Formula, System, Theory, Remark, Result
the reaction CCHCHCHC* → CCHCCHC* + H* on Ru(0001), -, rev-vdW-DF2, not checked against measurements, reaction energy (each species adsorbed separately) 0.57 eV
the reaction MoOCl4* + Si* → MoOCl3* + SiCl* on Mo(321), -, rev-vdW-DF2, this method puts whole depositions too far uphill, reaction energy (each species adsorbed separately) -0.23 eV
the reaction MoNF4* → MoNF3* + F* on Mo/N-terminated β-Mo2N(001), -, rev-vdW-DF2, this method puts whole depositions too far uphill, reaction energy (each species adsorbed separately) -0.57 eV
a-SiO2 with an OH site density of 4.1 sites/nm², "reaction [C5H13O2Si]* + Ru(PhEt)(Et-chd) → [C5H13O2Si]Ru(PhEt)* + Et-chd (Ru(PhEt)(Et-chd) = (1-ethyl-1,4-cyclohexadiene)(ethylbenzene)ruthenium) at a full inhibitor layer of trimethoxy(propyl)silane (bound by Si(nPr)(OMe)3 + H* → SiC5H13O2* + CH4O; 2.8 per nm²), less one molecule per cell,, surface cell area 1.45 nm²", r2SCAN+rVV10, not checked against measurements; one patch of a glass that a learned potential made; the separated products may be too high; the slab has a lower form, reaction energy (from the separated reactants to the separated products) 2.34 eV